Computed values

At the HSE level, a (11$\bar{2}$0)-oriented ordered AlP$_{0.5}$As$_{0.5}$ surface (R3m, rhombohedral) (9.9 Å slab) shows a calculated lowest direct bandgap of 1.932 eV.
According to GGA-PBE, a (10$\bar{1}$0)-oriented t-PtBi$_{2}$ surface (5.8 Å slab) has an electron work function of 4.22 eV.
According to GGA-PBEsol, a neutral Ti interstitial in Ti3Mo3C2P4 (P-3m1) (48-atom cell, from the pure elements) has an E$_{f}$ of 2.96 eV.
At the GGA-PBE level, a B-on-N substitution (B$_\text{N}$) (next to 1 Hf, 1 Ti and 4 Zr) in ordered Hf$_{0.2}$Zr$_{0.4}$Ti$_{0.4}$N (Cm, monoclinic) (1-in-15 replacement) shows a D(E) averaged from about 0.4 eV below to about 0.4 eV above E$_{F}$ of 0.364 states/eV per atom.
At the r²SCAN level, a Pb-on-Zr substitution (Pb$_\text{Zr}$) in ordered Hf$_{0.5}$Zr$_{0.5}$N (R$\bar{3}$m, rhombohedral) (1-in-7 replacement) shows an energy of substitution of 6.71 eV.
According to DFT-LDA, a (110)-oriented TiVN$_{2}$ surface (P4/mmm, tetragonal) (4.1 Å slab) has an electron work function of 3.58 eV.
According to r2SCAN+SOC, ThPd$_{2}$H$_{2}$ (P6/mmm, hexagonal) has a calculated band gap of 0.00 eV.
At the GGA-PBEsol level, a (100)-oriented ordered Sc$_{0.6}$Al$_{0.4}$N surface (C2/m, monoclinic) (4.4 Å slab) shows a surface energy of 3.35 J/m².
At the GGA-PBE level, WTiSe$_{4}$ (P$\bar{6}$m2, hexagonal) shows a D(E) averaged from about 0.4 eV below to about 0.4 eV above E$_{F}$ of 0.299 states/eV per atom.
At the GGA-PBEsol level, a neutral vacancy on the Mn sublattice (V$_\text{Mn}$) in MnAl$_{2}$O$_{4}$ spinel (Fd$\bar{3}$m, cubic) (cell size N$_{atoms}$ = 28) (remark: doubtful: the moment doesn't fit the electron count, so bands are partly filled on this k-mesh) shows a calculated widest band gap in the vicinity of the Fermi level of 1.258 eV and a calculated energy gap between occupied and unoccupied states of 0.000 eV.
At the PET-OMat-S (machine-learned potential) level, Sc$_{2}$VN$_{3}$ (P$\bar{3}$m1, trigonal) shows a volume of 10.4 Å3/atom.
According to DFT-LDA, ScInAl$_{4}$N$_{6}$ (Cm, monoclinic) has an electron effective mass of 0.31 m0.
At the GGA-PBEsol level, a (11$\bar{2}$0)-oriented ZrRuN$_{2}$ surface (R$\bar{3}$m, rhombohedral) (4.9 Å slab) shows an avg. NN distance r$_{NN}$ of 2.117 Å, a slab thickness between the outermost nuclei of 3.193 Å and a minimum nearest-neighbour distance of 2.084 Å.
According to TPSS, a (100)-oriented AlPO$_{4}$ surface (I$\bar{4}$, tetragonal) (10.1 Å slab) has a calculated lowest direct bandgap of 4.277 eV.
At the MACE-MPA-0+D3(BJ) (machine-learned potential) level, berndtite (SnS$_{2}$) (P$\bar{3}$m1, trigonal) shows a volume of 22.2 Å3/atom.
According to GGA-PBEsol, a sheet of HfNbSe4 (P2/m) (2 layers) has a D(E) averaged from about 0.2 eV below to about 0.2 eV above E$_{F}$ of 0.415 states/eV per atom.
At the GGA-PBE level, a (100)-oriented MnPBr surface (Pca2$_{1}$, orthorhombic) (8.8 Å slab) (remark: not the ground state) shows a surface energy of -0.32 J/m².
According to GGA-PBEsol, a (0001)-oriented rhombohedral LaOF surface (R$\bar{3}$m, rhombohedral) (6.7 Å slab) has a calculated lowest direct bandgap of 4.620 eV.
At the DFT-LDA level, a 2D slab of MgAl$_{2}$S$_{4}$ (R$\bar{3}$m, rhombohedral) (N = 2 layers) shows an electron affinity (EA) of 3.62 eV.
At the GGA-PBEsol level, ordered In$_{0.25}$Al$_{0.75}$N (P3m1, trigonal) shows a length of lattice vector a of 3.207 Å and a c-axis lattice parameter of 20.92 Å.
At the DFT-LDA level, a 2D slab of HfSSe (P3m1, trigonal) (1L) shows a calculated lowest direct bandgap of 1.455 eV.
According to r²SCAN, a neutral vacancy on the Ge sublattice (V$_\text{Ge}$) (next to 3 Co and 6 Ti) in Ti$_{3}$Co$_{3}$Ge$_{2}$Si (P3, trigonal) (cell size N$_{atoms}$ = 27) has a D(E) averaged from about 0.4 eV below to about 0.4 eV above E$_{F}$ of 0.612 states/eV per atom.
At the GGA-PBE level, a neutral Ga antisite on the As site (Ga$_\text{As}$) in Ga$_{2}$NAs (P$\bar{4}$m2, tetragonal) (cell size N$_{atoms}$ = 32) shows an average outward movement of the atoms coordinating the defect site of 0.075 Å and a largest displacement of a host atom of 0.287 Å.
At the MACE-MPA-0+D3(BJ) (machine-learned potential) level, ZnSnO3 (C2/m) shows a formation enthalpy of -1.75 eV/atom.
At the DFT-LDA level, a (11$\bar{2}$0)-oriented Ti$_{2}$NP surface (R$\bar{3}$m, rhombohedral) (6.4 Å slab) shows an electron work function of 4.30 eV.
At the r²SCAN level, a (100)-oriented SrCu$_{2}$Sb$_{2}$ surface (P4/nmm, tetragonal) (6.8 Å slab) shows an avg. NN distance r$_{NN}$ of 2.754 Å, a slab thickness between the outermost nuclei of 4.942 Å and a minimum nearest-neighbour distance of 2.555 Å.
According to MEAM (force field), the (10-10) surface of wurtzite AlN (P63mc) (8.1 Å film) has a surface energy of 1.61 J/m².
At the MACE-MPA-0 (machine-learned potential) level, a neutral vacancy on the Ga sublattice (V$_\text{Ga}$) (site 5 of 5) in Ga$_{5}$AlP$_{6}$ (Pm, monoclinic) (24-atom cell, chemical potentials of the pure elements) shows an E$_{f}$ of 2.83 eV.
According to GGA-PBEsol, a (001)-oriented ordered Sn$_{0.5}$Ge$_{0.5}$ surface (Pmma, orthorhombic) (slab thickness 12.3 Å, H-passivated) has an excess energy per unit surface area vs. the bulk and free H$_{2}$ molecules of 0.776 J/m².
At the GGA-PBEsol level, ScZnAlO$_{4}$ (R3m, rhombohedral) shows a volume of 10.8 Å3/atom.
According to PET-OMAD-S (machine-learned potential), a (100)-oriented WPt$_{3}$ surface (I4/mmm, tetragonal) (3.9 Å slab) has a surface energy of 2.36 J/m².
At the GGA-PBE level, a (110) film of SiS2 (about 10 Å thick, with O for the outermost S) shows an electron affinity (EA) of 4.40 eV.